Calculated properties

Br loss from SiHBr₂* to give SiHBr* and Br* on Si-terminated C49-TiSi₂(021) (a axis shortest, b axis longest) by harmonic transition-state theory on optB88-vdW//rev-vdW-DF2 (remark: the same calculation in rev-vdW-DF2 missed its lab check on barriers; the surface itself rearranges; no saddle, as the path falls straight to the products) → log10 of the rate constant of the forward reaction in s⁻¹ at 200 °C 10.9, log10 of the rate constant of the forward reaction in s⁻¹ at 300 °C 11.1, log10 of the rate constant of the forward reaction in s⁻¹ at 400 °C 11.3, log10 kb (s⁻¹ per site, unit coverages) at 300 °C 6.3
reaction Ru(cod)(CO)3* → Ru(cyclo[CCH2CH2CHCHCH2CH2CH])(CO)3* + H* on Ru(0001), cod: 1,5-cyclooctadiene by harmonic transition-state theory on r²SCAN+rVV10//rev-vdW-DF2 (remark: the same calculation in rev-vdW-DF2 missed its lab check on barriers; a ligand is bound by another atom than usual) → log10 of the rate constant of the forward reaction in s⁻¹ at 200 °C 10.8, log10 of the rate constant of the forward reaction in s⁻¹ at 300 °C 11.1, log10 of the rate constant of the forward reaction in s⁻¹ at 400 °C 11.4, log10 kb (s⁻¹ per site, unit coverages) at 300 °C 3.9
reaction SiN(CH3)2* → N(CH3)2* + Si* on Ru/Si-terminated CsCl-type RuSi(110) by harmonic transition-state theory on rev-vdW-DF2 (remark: this method missed its lab check on barriers) → log10 of the rate constant of the forward reaction in s⁻¹ at 200 °C -0.7, log10 of the rate constant of the forward reaction in s⁻¹ at 300 °C 1.5, log10 of the rate constant of the forward reaction in s⁻¹ at 400 °C 3.1, log10 kb (s⁻¹ per site, unit coverages) at 300 °C 11.5
SiH₃* → SiH₂* + H* on Ni/Si-terminated NiSi(111) by harmonic transition-state theory on RPBE//rev-vdW-DF2 → log10 of the rate constant of the forward reaction in s⁻¹ at 200 °C 7.4, log10 of the rate constant of the forward reaction in s⁻¹ at 300 °C 8.2, log10 of the rate constant of the forward reaction in s⁻¹ at 400 °C 8.8, log10 kb (s⁻¹ per site, unit coverages) at 300 °C 5.5
splitting of surface-bound MoNI₂ into surface-bound MoNI and one iodine adatom on the (001) face of beta-Mo₂N terminated by molybdenum and nitrogen by harmonic transition-state theory on optB88-vdW//rev-vdW-DF2 (remark: the same calculation in rev-vdW-DF2 missed its lab check on barriers; the saddle has no imaginary mode on a rigid slab) → log10 of the rate constant of the forward reaction in s⁻¹ at 200 °C 12.1, log10 of the rate constant of the forward reaction in s⁻¹ at 300 °C 12.1, log10 of the rate constant of the forward reaction in s⁻¹ at 400 °C 12.2, log10 kb (s⁻¹ per site, unit coverages) at 300 °C 7.6
the reaction NH3* + O* → NH2* + OH* on Ir(111) by harmonic transition-state theory on r²SCAN+rVV10//rev-vdW-DF2 (remark: the same calculation in rev-vdW-DF2 missed its lab check on barriers) → 200 °C forward rate constant per site at unit coverages, log10(k/s⁻¹) 1.8, 300 °C forward rate constant per site at unit coverages, log10(k/s⁻¹) 3.6, 400 °C forward rate constant per site at unit coverages, log10(k/s⁻¹) 4.9, log10 kb (s⁻¹ per site, unit coverages) at 300 °C 9.1
dissociation of adsorbed cyclo[CH(SiI₂)CHCHCHCH] into adsorbed Cp and SiI₂ on Si-terminated IrSi(011) (lattice parameters b < a < c) by harmonic transition-state theory on r²SCAN+rVV10//rev-vdW-DF2 (remark: the same calculation in rev-vdW-DF2 missed its lab check on barriers) → log10 of the rate constant of the forward reaction in s⁻¹ at 200 °C 6.6, log10 of the rate constant of the forward reaction in s⁻¹ at 300 °C 7.8, log10 of the rate constant of the forward reaction in s⁻¹ at 400 °C 8.6, log10 kb (s⁻¹ per site, unit coverages) at 300 °C 9.7
Cl-transfer step from adsorbed BCl₃ to the Rh(211) surface, BCl₃* → BCl₂* + Cl* by harmonic transition-state theory on r²SCAN+rVV10//rev-vdW-DF2 (remark: the same calculation in rev-vdW-DF2 missed its lab check on barriers; the slab's lower magnetic state isn't used) → log10 of the rate constant of the forward reaction in s⁻¹ at 200 °C 12.2, log10 of the rate constant of the forward reaction in s⁻¹ at 300 °C 12.3, log10 of the rate constant of the forward reaction in s⁻¹ at 400 °C 12.4, log10 kb (s⁻¹ per site, unit coverages) at 300 °C 2.8, common logarithm of the reaction probability per molecule striking the surface from the gas at 300 °C 0.0
the reaction Al(Me-amd)(CH3)* → Al(Me-amd)* + CH3* on Al/Sc-terminated Al3Sc(111), Me-amd: N,N'-dimethylacetamidinate by harmonic transition-state theory on optB88-vdW//rev-vdW-DF2 (remark: the same calculation in rev-vdW-DF2 missed its lab check on barriers) → log10 of the rate constant of the forward reaction in s⁻¹ at 200 °C 1.1, log10 of the rate constant of the forward reaction in s⁻¹ at 300 °C 3.2, log10 of the rate constant of the forward reaction in s⁻¹ at 400 °C 4.6, log10 kb (s⁻¹ per site, unit coverages) at 300 °C 8.3
reaction Al(C2H5)2(acac)* → Al(C2H5)(acac)* + C2H5* on Al/Ni-terminated NiAl(110), acac: acetylacetonate by harmonic transition-state theory on RPBE//rev-vdW-DF2 (remark: the reactant is unbound in this method, so this means little) → log10 of the rate constant of the forward reaction in s⁻¹ at 200 °C 0.9, log10 of the rate constant of the forward reaction in s⁻¹ at 300 °C 2.8, log10 of the rate constant of the forward reaction in s⁻¹ at 400 °C 4.2
reaction Co(EtCp)* + O* → Co* + cyclo[C(CH2CH3)(O)CHCHCHCH]* on Co(0001) by harmonic transition-state theory on RPBE//rev-vdW-DF2 (remark: a lower path, on which other bonds change too, may exist) → 200 °C forward rate constant per site at unit coverages, log10(k/s⁻¹) -15.9, 300 °C forward rate constant per site at unit coverages, log10(k/s⁻¹) -11.0, 400 °C forward rate constant per site at unit coverages, log10(k/s⁻¹) -7.5, log10 kb (s⁻¹ per site, unit coverages) at 300 °C 5.5
SiBr₂Cl* → SiBrCl* + Br* on the Si-terminated tetragonal MoSi₂(112) surface by harmonic transition-state theory on RPBE//rev-vdW-DF2 → log10 of the rate constant of the forward reaction in s⁻¹ at 200 °C 7.7, log10 of the rate constant of the forward reaction in s⁻¹ at 300 °C 8.5, log10 of the rate constant of the forward reaction in s⁻¹ at 400 °C 9.1, log10 kb (s⁻¹ per site, unit coverages) at 300 °C 6.4
reaction AlH3(N(CH3)3)* → AlH2(N(CH3)3)* + H* on Al-terminated θ-CuAl2(001) precovered with 8.2 Cl per nm², 1.46 nm² surface supercell by harmonic transition-state theory on rev-vdW-DF2 (remark: this method missed its lab check on clean surfaces' barriers; the surface itself rearranges; the saddle has no imaginary mode on a rigid slab; the layer rearranges into a higher form than its reference, and a lower one may exist; may be too fast, as any rise to the separated fragments isn't counted) → log10 of the rate constant of the forward reaction in s⁻¹ at 200 °C 7.0, log10 of the rate constant of the forward reaction in s⁻¹ at 300 °C 8.1, log10 of the rate constant of the forward reaction in s⁻¹ at 400 °C 8.8
the reaction Al(CH3CH(CH2)CH3)3Br* → Al(CH3CH(CH2)CH3)2Br* + CH3CH(CH2)CH3* on Al-terminated γ-TiAl(110) by harmonic transition-state theory on rev-vdW-DF2 (remark: this method missed its lab check on barriers; no saddle was found on the path) → log10 of the rate constant of the forward reaction in s⁻¹ at 200 °C 8.7, log10 of the rate constant of the forward reaction in s⁻¹ at 300 °C 9.7, log10 of the rate constant of the forward reaction in s⁻¹ at 400 °C 10.3, log10 kb (s⁻¹ per site, unit coverages) at 300 °C 6.9
surface reaction SiHCH₃_ads → CH₃_ads + SiH_ads on tetragonal WSi₂(112), Si termination by harmonic transition-state theory on RPBE//rev-vdW-DF2 (remark: the surface itself rearranges) → log10 of the rate constant of the forward reaction in s⁻¹ at 200 °C 1.1, log10 of the rate constant of the forward reaction in s⁻¹ at 300 °C 3.1, log10 of the rate constant of the forward reaction in s⁻¹ at 400 °C 4.5, log10 kb (s⁻¹ per site, unit coverages) at 300 °C 0.8
the reaction MoHO2I* → MoO2I* + H* on Mo(110) by harmonic transition-state theory on RPBE//rev-vdW-DF2 → log10 of the rate constant of the forward reaction in s⁻¹ at 200 °C 9.6, log10 of the rate constant of the forward reaction in s⁻¹ at 300 °C 10.2, log10 of the rate constant of the forward reaction in s⁻¹ at 400 °C 10.7
the reaction SiH2Cl2* → SiH2Cl* + Cl* on Si-terminated HfSi(210) (axes b < c < a) by harmonic transition-state theory on RPBE//rev-vdW-DF2 (remark: it probably has a faster way to split) → log10 of the rate constant of the forward reaction in s⁻¹ at 200 °C 11.8, log10 of the rate constant of the forward reaction in s⁻¹ at 300 °C 11.9, log10 of the rate constant of the forward reaction in s⁻¹ at 400 °C 12.0, log10 kb (s⁻¹ per site, unit coverages) at 300 °C 5.8, common logarithm of the reaction probability per molecule striking the surface from the gas at 300 °C -0.2
reaction Ti(HN(CH3)2)(NH2)(Cp)* → Ti(NH2)(Cp)* + HN(CH3)2* on N/Ti-terminated TiN(100) by harmonic transition-state theory on optB88-vdW//rev-vdW-DF2 (remark: the same calculation in rev-vdW-DF2 missed its lab check on barriers) → log10 of the rate constant of the forward reaction in s⁻¹ at 200 °C 11.4, log10 of the rate constant of the forward reaction in s⁻¹ at 300 °C 11.8, log10 of the rate constant of the forward reaction in s⁻¹ at 400 °C 12.1, log10 kb (s⁻¹ per site, unit coverages) at 300 °C 7.3
NbF₂_ads → NbF_ads + F_ads on silicon-terminated NbSi₂(10-12) by harmonic transition-state theory on RPBE//rev-vdW-DF2 (remark: the surface itself rearranges; the saddle has no imaginary mode on a rigid slab) → log10 of the rate constant of the forward reaction in s⁻¹ at 200 °C 8.6, log10 of the rate constant of the forward reaction in s⁻¹ at 300 °C 9.3, log10 of the rate constant of the forward reaction in s⁻¹ at 400 °C 9.8
reaction AlH(Cp)* → AlH* + (Cp)* on Al/Rh-terminated RhAl(110) by harmonic transition-state theory on RPBE//rev-vdW-DF2 → log10 of the rate constant of the forward reaction in s⁻¹ at 200 °C 11.4, log10 of the rate constant of the forward reaction in s⁻¹ at 300 °C 11.8, log10 of the rate constant of the forward reaction in s⁻¹ at 400 °C 12.0, log10 kb (s⁻¹ per site, unit coverages) at 300 °C 10.0
elementary step *BO → *B + *O on the Si-terminated (10-12) surface of TaSi₂ by harmonic transition-state theory on rev-vdW-DF2 (remark: this method missed its lab check on barriers) → log10 of the rate constant of the forward reaction in s⁻¹ at 200 °C 5.2, log10 of the rate constant of the forward reaction in s⁻¹ at 300 °C 6.5, log10 of the rate constant of the forward reaction in s⁻¹ at 400 °C 7.4
CH₃CH(CH₃)NC(CH₃)NC(CH₂)CH₃* + O* → CH₃CH(CH₃)NC(CH₃)NC(CH₂)CH₂* + OH* on Cu(111) by harmonic transition-state theory on optB88-vdW//rev-vdW-DF2 (remark: the same calculation in rev-vdW-DF2 missed its lab check on barriers) → 200 °C forward rate constant per site at unit coverages, log10(k/s⁻¹) 9.1, 300 °C forward rate constant per site at unit coverages, log10(k/s⁻¹) 9.7, 400 °C forward rate constant per site at unit coverages, log10(k/s⁻¹) 10.0, log10 kb (s⁻¹ per site, unit coverages) at 300 °C 7.9
reaction Sc(acac)2* → Sc(acac)* + acac* on Sc/Si-terminated ScSi(010) (axes c < a < b), acac: acetylacetonate by harmonic transition-state theory on rev-vdW-DF2 (remark: this method missed its lab check on barriers; the program warned about an electronic state; only an estimate, as no saddle converged) → log10 of the rate constant of the forward reaction in s⁻¹ at 200 °C -8.3, log10 of the rate constant of the forward reaction in s⁻¹ at 300 °C -4.6, log10 of the rate constant of the forward reaction in s⁻¹ at 400 °C -2.0, log10 kb (s⁻¹ per site, unit coverages) at 300 °C 11.1
reaction HfH* → Hf* + H* on the Hf/N-terminated HfN(100) surface by harmonic transition-state theory on rev-vdW-DF2 (remark: this method missed its lab check on barriers; the program warned about an electronic state) → log10 of the rate constant of the forward reaction in s⁻¹ at 200 °C 3.6, log10 of the rate constant of the forward reaction in s⁻¹ at 300 °C 5.3, log10 of the rate constant of the forward reaction in s⁻¹ at 400 °C 6.5, log10 kb (s⁻¹ per site, unit coverages) at 300 °C 10.7